{"compound": "one Pt adatom at the A step of Cu(111), the step with a square microfacet", "method": "RPBE", "remark": "the same calculation in r2SCAN+rVV10 missed its lab check on barriers; the adatom is metastable, as it's lower once it enters or rearranges the surface", "hopping barrier on the upper terrace [eV]": 0.077, "hopping barrier along the step's foot [eV]": 0.472, "barrier for descending the step by a hop, from its upper edge [eV]": 0.908, "Ehrlich-Schwoebel barrier by a hop (descent saddle less terrace saddle) [eV]": 0.691, "barrier for descending the step by exchange, from its upper edge [eV]": 0.132, "Ehrlich-Schwoebel barrier by exchange (descent saddle less terrace saddle) [eV]": -0.085}
{"compound": "a-In-Zn-O (cation ratio In:Zn = 5:1)", "system": "O atom (bonded to 4 In; 2.68 Å from the defect) at interstitial H (charge +1; as a hydroxyl; nearest metals In at 2.6 Å, In at 2.8 Å, In at 2.9 Å, In at 2.9 Å and In at 3.1 Å)", "method": "DFT-r2SCAN", "remark": "not checked against measurements; a learned potential made the glass; without the cell's charged background, about 0.2 eV higher per unit of positive charge; with the core hole its sign may differ", "initial-state O 1s binding-energy shift (relative to its element's mean in the defect-free film) [eV]": -0.02, "initial-state O 1s binding-energy shift (relative to the same atom without the defect) [eV]": -0.04}
{"compound": "a-In-Zn-O (cation ratio In:Zn = 1:2)", "system": "Zn atom (neighbours O at 1.91, 1.98, 2.02 and 2.10 Å; nearest metal In at 2.91 Å; 2.51 Å from the defect) at an O vacancy (charge +2; the missing O was bonded to 1 In and 3 Zn; nearest metals Zn at 2.5 Å, In at 2.8 Å, Zn at 2.9 Å, Zn at 3.0 Å and Zn at 3.1 Å)", "method": "r2SCAN ΔSCF", "remark": "not checked against measurements; a learned potential made the glass; without the cell's charged background, about 0.2 eV higher per unit of positive charge", "core-level Zn 2p binding-energy shift (relative to its element's mean in the defect-free film) [eV]": 0.65}
{"compound": "non-crystalline TeO2", "system": "reaction Te-O + NH3 → Te-NH2 + H-O of one molecule with one Te-O bond, attack on Te bonded to 4 O, cleaving one typical 2.03 Å bond to O that bridges 2 Te at 123°", "method": "PBE0-D3(BJ) on r2SCAN+rVV10 geometries", "remark": "the same calculation in r2SCAN+rVV10 missed its lab check on reaction energies; a learned potential made the glass; other bonds change too; the attacked bond doesn't fully break; the search may have missed a lower form", "reaction energy (from the free gas and the empty glass, negative if favourable) [eV]": 1.41}
{"compound": "short-circuited Mo(110)/Pca2_1-Hf0.5Zr0.5O2(001)/Mo(110) heterostructure", "system": "8 cation planes thick, ordered alloy, bcc Mo strained to fit the film, abrupt single-domain model, polarization counted from cubic fluorite, with Zn in place of all the outermost cations and 1 O removed for each outermost cation at its top interface, polarized away from the top interface, planes counted from the interface that the polarization points away from", "method": "r2SCAN+rVV10", "remark": "not checked against measurements", "mean cation Bader charge in cation plane 7 [e]": 2.67, "mean cation Bader charge in cation plane 8 [e]": 2.29}
{"compound": "amorphous GeSe2", "system": "reaction Ge-Se + NH3 → Ge-NH2 + H-Se of one molecule with one Ge-Se bond, at one 2.4 Å bond picked for a low product, with the attacked Ge bonded to 4 Se, and the leaving Se to 1 Se and 1 Ge at an angle of 108° to the bond", "method": "rev-vdW-DF2 on r2SCAN+rVV10 geometries", "remark": "barely checked against measurements; a learned potential made the glass; probably about 0.2 eV too low, to judge by coupled cluster on molecules; the highest of 2 saddles; a higher saddle may lie on the way", "transition-state energy (relative to the free gas and the empty glass) [eV]": 0.45, "activation barrier (from the molecule's lowest state beside the bond) [eV]": 0.24}
{"compound": "AlN(0001), with three F for every four top Al atoms", "system": "surface F atom (bonded to Al; level with the adsorbate-free surface's top heavy atom; one of 5 alike) beside intact adsorbed AlCl3, coverage 1.00 per nm²", "method": "PBEsol ΔSCF on r2SCAN+rVV10 geometries", "remark": "its lab check passed, but had no case like this; the slab has an unscreened polarization field; partly dissociated, with a bond stretched by over 18%; the slab's own field lowers the top's lines by roughly 0.55 eV against the substrate's; at best metastable, as a reacted form is lower; a bond of the surface opens", "core-level F 1s binding energy (from the vacuum level of the adsorbate-free surface, calibrated to one measured line) [eV]": 690.17}
{"compound": "4H-CSi", "system": "tungsten substitutional on carbon, 4H, C(h) site, q = +2, W off-site in an interstitial-vacancy-like geometry, no phonon-carrier scattering, isotropic average", "method": "HSE06 (partly with r2SCAN force constants) + T-matrix and Boltzmann transport", "remark": "the same calculation in r2SCAN missed its lab check on dopants that give free carriers; the defect's scattering is probably a little low; from a small supercell, whose images affect the defect strongly", "threshold defect concentration (lowering the lattice thermal conductivity at 300 K by 10%) [cm⁻³]": 6.3e+17, "threshold defect concentration (lowering the lattice thermal conductivity at 300 K by 50%) [cm⁻³]": 1.1e+19}
{"compound": "amorphous 2:3:1 indium-gallium-zinc oxide", "system": "O atom (bonded to 2 Ga and 1 Zn; 3.51 Å from the defect) at an O vacancy (charge +2; the missing O was bonded to 1 In, 1 Ga and 1 Zn; nearest metals Zn at 1.7 Å, Ga at 1.9 Å, In at 2.3 Å, Ga at 3.5 Å and Ga at 3.8 Å)", "method": "LAK on r2SCAN geometries", "remark": "such values missed their lab check; a learned potential made the glass", "quadrupole coupling C_Q of ¹⁷O [MHz]": 5.79}
{"compound": "gas-phase conversion of SiHCl3 to SiHCl2SCH3 via protonolysis by CH3SH with release of HCl", "method": "transition-state theory with Eckart tunneling on r2SCAN-D4//ωB97X-D3(BJ)", "remark": "the same calculation in ωB97M-V missed its lab check on rates", "log10 of the rate constant in cm³ molecule⁻¹ s⁻¹ (100 °C, high-pressure limit)": -27.9, "log10 of the rate constant in cm³ molecule⁻¹ s⁻¹ (200 °C, high-pressure limit)": -25.0, "log10 of the rate constant in cm³ molecule⁻¹ s⁻¹ (300 °C, high-pressure limit)": -23.1, "log10 of the rate constant in cm³ molecule⁻¹ s⁻¹ (400 °C, high-pressure limit)": -21.8}
{"compound": "alpha-GaN", "system": "calcium substitutional on gallium complexed with a scandium substitutional on gallium, charge -1, atom: Ca with 4 N at 2.22 to 2.24 Å, part of the defect", "method": "HSE06 ΔSCF on r2SCAN geometries", "remark": "such values missed their lab check, which had only other elements", "core-level Ca 2p binding-energy shift (relative to Ca on Ga's site at charge -1) [eV]": 0.04}
{"compound": "the reaction Hf(CH3O)(MeCp)(CH3)* → Hf(CH3O)(CH3)* + (MeCp)* on Hf/N-terminated HfN(100)", "method": "r2SCAN+rVV10//rev-vdW-DF2", "remark": "the same calculation in rev-vdW-DF2 missed its lab check", "activation barrier from the adsorbed reactant [eV]": 1.46}